* Ba₃Al₂ZrO₈ (No. 164): DFT (r2SCAN) O 2p electron count per atom (filled states) 5.2, VBM-referenced center of mass of the occupied O 2p partial DOS -2.21 eV
* FrReO₄ (No. 88): DFT (r2SCAN) Re 5d electron count per atom (filled states) 3.9, VBM-referenced center of mass of the occupied Re 5d partial DOS -3.65 eV, O 2p electron count per atom (filled states) 4.7, VBM-referenced center of mass of the occupied O 2p partial DOS -1.47 eV
* ordered ScHf₀.₅Zr₂Ti₀.₅ (No. 123): DFT (r2SCAN) Sc 3d electron count per atom (filled states) 1.8, occupied Sc 3d band center relative to the Fermi level -1.23 eV, Hf 5d electron count per atom (filled states) 3.0, occupied Hf 5d band center relative to the Fermi level -1.33 eV, Zr 4d electron count per atom (filled states) 3.2, occupied Zr 4d band center relative to the Fermi level -1.28 eV
* Ta₂Ru₅As (No. 55): DFT (r2SCAN) Ta 5d electron count per atom (filled states) 3.7, occupied Ta 5d band center relative to the Fermi level -3.25 eV, Ru 4d electron count per atom (filled states) 7.3, occupied Ru 4d band center relative to the Fermi level -2.74 eV, As 4s electron count per atom (filled states) 1.5, occupied As 4s band center relative to the Fermi level -12.62 eV
* hexagonal Mg₂Ni: DFT (r2SCAN) Ni 3d electron count per atom (filled states) 9.1, occupied Ni 3d band center relative to the Fermi level -1.54 eV
* MoSe4I (P-1): r2SCAN+rVV10 Mo 4d electron count per atom (filled states) 5.1, Se 4p electron count per atom (filled states) 4.0, VBM-referenced center of mass of the occupied Se 4p partial DOS -3.29 eV, I 5p electron count per atom (filled states) 5.3, VBM-referenced center of mass of the occupied I 5p partial DOS -1.18 eV
* Sr3IrIn3Ge2 (P-62m): DFT (r2SCAN) Ir 5d electron count per atom (filled states) 8.3, occupied Ir 5d band center relative to the Fermi level -1.83 eV, In 5s electron count per atom (filled states) 1.2, occupied In 5s band center relative to the Fermi level -5.56 eV, In 5p electron count per atom (filled states) 2.2, occupied In 5p band center relative to the Fermi level -2.76 eV
* Co3GeSe5 (P2/m): DFT (r2SCAN) Co 3d electron count per atom (filled states) 7.8, occupied Co 3d band center relative to the Fermi level -2.16 eV, Ge 4s electron count per atom (filled states) 1.6, occupied Ge 4s band center relative to the Fermi level -8.38 eV, Ge 4p electron count per atom (filled states) 2.6, occupied Ge 4p band center relative to the Fermi level -3.39 eV